Computed values

| Formula | Symmetry | Functional | Result |
|---|---|---|---|
| ordered Ba0.25Sr0.75Pd2 | R3m | r2SCAN | mean Bader basin volume (Ba) 23.2 Å³; mean Bader basin volume (Sr) 17.8 Å³; mean Bader basin volume (Pd) 21.2 Å³ |
| Y4SnBi2 | I-42d | r2SCAN+rVV10 | mean Bader basin volume (Y) 18.6 Å³; mean Bader basin volume (Sn) 42.5 Å³; mean Bader basin volume (Bi) 42.8 Å³ |
| Nb4C2AsS | P-6m2 | r2SCAN | mean Bader basin volume (Nb) 12.4 Å³; mean Bader basin volume (C) 11.8 Å³; mean Bader basin volume (As) 20.5 Å³; mean Bader basin volume (S) 19.1 Å³ |
| K2TlAlF6 | R-3 | r2SCAN | mean Bader basin volume (K) 19.9 Å³; mean Bader basin volume (Tl) 28.7 Å³; mean Bader basin volume (Al) 3.0 Å³; mean Bader basin volume (F) 15.5 Å³ |
| Y2Pt6B | P-3m1 | r2SCAN | mean Bader basin volume (Y) 12.8 Å³; mean Bader basin volume (Pt) 19.5 Å³; mean Bader basin volume (B) 5.7 Å³ |
| Rb3LaSb2Te6 | C2/m | r2SCAN+rVV10 | mean Bader basin volume (Rb) 30.3 Å³; mean Bader basin volume (La) 24.0 Å³; mean Bader basin volume (Sb) 25.7 Å³; mean Bader basin volume (Te) 48.7 Å³ |
| Ag3Zn2In | Pmmn | r2SCAN | mean Bader basin volume (Ag) 18.1 Å³; mean Bader basin volume (Zn) 14.7 Å³; mean Bader basin volume (In) 19.2 Å³ |
| C11H16N6O6 | P-1 | r2SCAN+rVV10 | mean Bader basin volume (C) 7.9 Å³; mean Bader basin volume (H) 3.2 Å³; mean Bader basin volume (O) 17.9 Å³; mean Bader basin volume (N) 15.6 Å³ |
| Na2GaBSe4 | I-4 | r2SCAN | mean Bader basin volume (Na) 10.4 Å³; mean Bader basin volume (Ga) 14.7 Å³; mean Bader basin volume (B) 6.9 Å³; mean Bader basin volume (Se) 35.6 Å³ |
| La2Co3Al9 | C2/c | r2SCAN | mean Bader basin volume (La) 21.1 Å³; mean Bader basin volume (Co) 24.4 Å³; mean Bader basin volume (Al) 13.0 Å³ |
| Sr2PoBr2 | P-3m1 | r2SCAN+rVV10 | mean Bader basin volume (Sr) 20.5 Å³; mean Bader basin volume (Po) 57.5 Å³; mean Bader basin volume (Br) 39.1 Å³ |
| Li3MnU2Se6 | C2/m | r2SCAN | mean Bader basin volume (Li) 4.1 Å³; mean Bader basin volume (Mn) 13.2 Å³; mean Bader basin volume (U) 21.1 Å³; mean Bader basin volume (Se) 34.6 Å³ |
| C11H8O3 | P-1 | r2SCAN+rVV10 | mean Bader basin volume (C) 9.1 Å³; mean Bader basin volume (H) 6.1 Å³; mean Bader basin volume (O) 16.4 Å³ |
| V2Co9Al | P4/mmm | r2SCAN | mean Bader basin volume (V) 9.1 Å³; mean Bader basin volume (Co) 12.1 Å³; mean Bader basin volume (Al) 5.1 Å³ |
| Ba2IrAuZn6 | Fm-3m | r2SCAN | mean Bader basin volume (Ba) 28.6 Å³; mean Bader basin volume (Ir) 26.5 Å³; mean Bader basin volume (Au) 27.5 Å³; mean Bader basin volume (Zn) 20.8 Å³ |
| RbScInTe3 | P21/m | r2SCAN+rVV10 | mean Bader basin volume (Rb) 29.4 Å³; mean Bader basin volume (Sc) 11.8 Å³; mean Bader basin volume (In) 25.5 Å³; mean Bader basin volume (Te) 46.1 Å³ |